crystal & symmetry & system & functional & remark & result \\
\hline
reduced-density amorphous InGaZnO$_4$ (ρ = 4.75 g cm⁻³) & - & Ga atom (bonded to 5 O; to 4 O without the defect; 3.33 Å from the defect) at interstitial H (charge -1; as a hydroxyl; nearest metals Zn at 2.5 Å, In at 2.9 Å, Ga at 3.3 Å, Ga at 3.4 Å and Zn at 3.6 Å) & HSE06 on r²SCAN geometries & such values missed their lab check; a learned potential made the glass; it may ionize in a larger cell; metals trap two of the electrons, and in HSE06 such forms are almost never as stable as charge +1 & ⁷¹Ga quadrupole coupling C_Q (eQV_zz/h) -17.5 MHz \\
freestanding 1T-SnSe$_2$ monolayer with one Se adatom & - & - & r²SCAN+rVV10 & not checked against measurements & formation energy in the neutral charge state (μ_Se from bulk Se) 0.90 eV; E$_f$ (q = 0, Sn-rich) 1.46 eV; E$_f$ (q = 0, Se-rich) 0.90 eV \\
near-interface oxygen vacancy in a-HfO$_2$/a-Al$_2$O$_3$ & - & within a-Al$_2$O$_3$, 3.1 Å beyond interface 2, first shell of 3 Al & HSE06 & one site in one model; a metastable level; this method missed its lab check; includes rebonding & unrelaxed trap level (+1 → 0, initial-state geometry) above the valence band top of amorphous HfO$_2$ 5.19 eV; reorganisation energy released in charge state 0 after vertical charge transition from +1 1.65 eV; unrelaxed trap level (0 → +1, initial-state geometry) above the valence band top of amorphous HfO$_2$ 1.28 eV; reorganisation energy released in charge state +1 after vertical charge transition from 0 2.26 eV; configuration-coordinate difference ΔQ between the +1 and 0 charge states 7.0 amu^½ Å \\
the gas-phase ion-pair formation e⁻ + ZnEt2(thf) → ZnEt(thf)⁺ + C2H5⁻ + e⁻ & - & thf: tetrahydrofuran & PBE0-D3(BJ)//ωB97X-D3(BJ) & not checked against measurements & E$_{th}$ (thermochemical, 0 K) 8.03 eV \\
4H-silicon carbide & - & substitutional phosphorus on the silicon site paired with a carbon self-interstitial, 4H polytype, charge 0, spin 1/2, on the hexagonal site of Si, about Cs symmetry, nucleus: P with 4 C at 1.67 to 1.82 Å, part of the defect, 1.67 Å from the atom with the most spin & r²SCAN on HSE06 geometries & the isotropic part lacks core polarization & A$_{iso}$(³¹P) -52.3 MHz; anisotropic part of the ³¹P hyperfine tensor, (A∥ − a$_{iso}$)/2 -4.37 MHz \\
the gas-phase reaction MgCl(NHtBu) → MgCl + NHtBu & - & - & a collision-limit estimate on ωB97M(2)//PBE0-D3(BJ) & not checked against measurements & log10 k$_∞$ (s⁻¹), upper bound, 200 °C -16.3; log10 k$_∞$ (s⁻¹), upper bound, 300 °C -10.2; log10 k$_∞$ (s⁻¹), upper bound, 400 °C -5.9 \\
free-standing (101) slab of polar orthorhombic (Pca21) HfO$_2$ with 8 cation layers & - & polar axis: c, adsorbed H$_2$O: 1 per face, cell area: 36 Å² & r²SCAN on r²SCAN+rVV10 geometries & not checked against measurements; it may have no barrier to the lower form; sensitive to the arrangement of H; only metastable & difference in vacuum energy level, positively poled face minus negatively poled face -2.27 eV \\
P at the (221)[1$\bar{1}$0] Σ9 STGB of fcc Rh & - & interstitial, 2.31 solute atoms/nm² & r²SCAN + Landauer transport & this method missed its lab check on pure metals' clean boundaries; may not be converged & increase in resistance-area product over the clean boundary 0.078 fΩ m²; resistance–area product (RA) 0.482 fΩ m²; electron reflection coefficient R (mean) 52.1 %; G/A (Landauer) 1.080 ×10¹⁵ S/m² \\
O-vacancy defect in an a-Ga-Zn-O film composition of Ga:Zn = 2:1 (atomic) & - & 168-atom supercell, sample 5, E$_F$ at the CBM, referenced to ½O$_2$ & HSE06 & a learned potential made the glass; not checked against measurements; corrected for the glass's own relaxation & formation energy at the most stable site in charge state 0 2.87 eV \\
perovskite SrTiO3 with 1 Bi for Sr and 1 Na for Sr in 4 formula units & - & lowest arrangement found, stress-free, space group Pm, pseudocubic axes a ≤ b ≤ c, single domain at 0 K and fixed strain & LDA & the same calculation in r2SCAN+rVV10 missed its lab check; the cell is polar, so this may be a frozen ferroelectric's response; omits the quantum motion that keeps real SrTiO3 non-polar & minimum principal static relative permittivity 43.1; intermediate principal static dielectric constant 107; max. principal static k-value 125 \\
amorphous oxide with a metal composition of In:Ga:Zn = 4:1:1 & - & O atom (bonded to 2 In and 2 Ga; 3.96 Å from the defect) at an O vacancy holding one H (charge +1; as H on metal; the missing O was bonded to 3 In and 1 Ga; nearest metals In at 2.1 Å, Ga at 2.2 Å, In at 2.3 Å, In at 2.7 Å and Zn at 3.0 Å) & r²SCAN & such values missed their lab check; a learned potential made the glass & ¹⁷O QCC (C_Q) 4.02 MHz; electric-field-gradient (EFG) asymmetry η 0.44 \\
the reaction cyclo[CCHCHCHCHCH]* + O* → cyclo[CCCHCHCHCH]* + OH* on Mo(321) & - & - & harmonic transition-state theory on optB88-vdW//rev-vdW-DF2 & the same calculation in rev-vdW-DF2 missed its lab check on barriers & log10 k$_{fwd}$ (s⁻¹ per site, unit coverages) at 200 °C 1.6; log10 k$_{fwd}$ (s⁻¹ per site, unit coverages) at 300 °C 3.7; log10 k$_{fwd}$ (s⁻¹ per site, unit coverages) at 400 °C 5.1; base-10 logarithm of the per-site reverse rate constant in s⁻¹ at 300 °C and unit coverages 4.6 \\
bare α-Al2O3(0001) & - & Cl atom (in Cl5Si2; bonded to Si; one of 2 alike) of reacted Si2Cl6 (split into Cl5Si2 (on Al and O) and Cl (on Al)), coverage 0.73 per nm² & HSE06 ΔSCF on r²SCAN+rVV10 geometries & not checked against measurements; other products may be lower & Cl 2p3/2 core-electron binding energy shift (ΔCEBE) relative to Cl bound to Si in an isolated Si$_2$Cl$_6$ molecule -1.98 eV \\
the aqueous cleavage of the Si-Ge bond of SiH(GeH3)2-GeH3 (a cluster model of SiGe) by water & - & 3 further explicit waters, in pure water, associative path & ωB97M-V/C-PCM//B3LYP-D4 & this method missed its lab check & Gibbs free energy of the reactant complex relative to the separated reactants at 25 °C 36.6 kJ mol⁻¹; ΔG for forming the first intermediate, an adduct, from the separate reactants at 25 °C 123.8 kJ mol⁻¹; relative Gibbs energy ΔG of INT2 (bond cleaved, incoming group bound to the central atom, 25 °C, separated reactants as zero) 119.7 kJ mol⁻¹; G(TS3, 2 H transfers) − ΣG(isolated reactants) at 25 °C 121.9 kJ mol⁻¹; Gibbs free energy of the product complex relative to the separated reactants at 25 °C -14.0 kJ mol⁻¹ \\
Ruddlesden-Popper Sr4Ti3O10 & - & (001) film at +3% biaxial strain, space group Aea2 & HSE06 on r²SCAN+rVV10 geometries & not checked against measurements; the Ruddlesden-Popper cell can't hold tilts that may lower it & calculated band gap 3.80 eV \\
amorphous oxide with a metal composition of In:Ga:Zn = 5:1:6 & - & O atom (neighbours Zn at 1.90 Å (which has 4 O), Zn at 1.91 Å (4 O), Zn at 1.98 Å (4 O)), quenched structure 3, no defects & r²SCAN ΔSCF & not checked against measurements; a learned potential made the glass & oxygen 1s core-level binding energy minus its mean value in the film without defects 0.14 eV \\
gaseous In(OH)2 & - & - & ωB97M-V//PBE0-D3(BJ) & - & multiplicity (2S + 1) of the ground state 2 \\
Lu$_2$ReC$_2$ & Pnma & r2SCAN-relaxed structure, b < a < c & PBEsol & - & ρλ along the a axis at constant λ 22.8 ×10⁻¹⁶ Ω m²; resistivity–mean free path product for transport along b, constant-λ approximation 22.7 ×10⁻¹⁶ Ω m²; c-axis ρ₀λ figure of merit in the constant-mean-free-path approximation 30.9 ×10⁻¹⁶ Ω m²; ρλ (constant λ, from direction-averaged σ) 24.9 ×10⁻¹⁶ Ω m² \\
gas-phase reaction In(NMe2)3 → InH(NMe2)2 + MeN=CH2 & - & - & r²SCAN-D4//PBE0-D3(BJ) & not checked against measurements & heat of reaction at 298 K (ΔH, negative if exothermic) 81.6 kJ mol⁻¹ \\
aqueous oxidation of the Si-H bond of Si(NH2)3-H (a cluster model of hydrogen-rich nitride or polysilazane) by H2O2 & - & explicit solvation by 3 extra waters, 1 molar etchant, oxidation in more than one elementary step & ωB97M-V/SMD//B3LYP-D4 & this method missed its lab check; in ωB97M-V/SMD it lies below a neighboring minimum, so is no barrier from that side & G(TS4) − G(separated reactants) at 25 °C (TS4 involving 2 H transfers) 46.5 kJ mol⁻¹ \\
amorphous indium-gallium oxide (1:2 In:Ga) & - & O atom (neighbours Ga at 1.87 Å (which has 5 O), Ga at 1.95 Å (5 O), In at 2.11 Å (3 O); 3.83 Å from the defect) at an O vacancy holding one H (charge 0; as H on metal; the missing O was bonded to 1 In and 3 Ga; nearest metals Ga at 2.1 Å, In at 2.1 Å, Ga at 2.3 Å, Ga at 2.4 Å and Ga at 3.3 Å) & LAK on r²SCAN geometries & a learned potential made the glass; this form is never the stable one in HSE06 & s-orbital spin population in the atom's PAW sphere 0.005 electrons; on-site p spin magnetisation within the PAW radius 0.052 electrons \\
titanium arsenide (TiAs) & P6$_3$/mmc & r²SCAN geometry & r²SCAN + SOC + Boltzmann transport with a constant mean free path & the same calculation in r2SCAN missed its lab check & low-field ordinary Hall constant at 295 K for a field applied along the a direction (positive if hole-like) -1.78 ×10⁻¹⁰ m³/C; low-field ordinary R$_H$ (295 K, H ∥ c) -3.00 ×10⁻¹⁰ m³/C; direction-averaged ordinary low-field Hall coefficient R$_H$ at 295 K (negative for electrons) -2.18 ×10⁻¹⁰ m³/C \\
bare siloxane-terminated α-quartz SiO$_2$(0001) & - & reaction MeOH → OMe* + H* (dissociative adsorption), 1.44 nm² supercell & r²SCAN+rVV10 & - & ZPE correction to E$_{ads}$ (before reaction) 0.03 eV \\
Ru(0001) slab with an ordered (2×2) overlayer of O adatoms in threefold hcp positions (¼ monolayer) & - & C atom (in C3H7ClSi; bonded to 2 H, C and Si) of reacted Si(nPr)Cl3 (split into C3H7ClSi (on O and Ru) and 2 × Cl (on Ru)), surface coverage 0.99 nm⁻² & RPBE ΔSCF on r²SCAN+rVV10 geometries & not checked against measurements; other products may be lower & core-level C 1s binding-energy shift (relative to C bonded to 2 H, C and Si in gaseous Si(nPr)Cl3, after adding the adsorbate-free surface's work function) -1.78 eV \\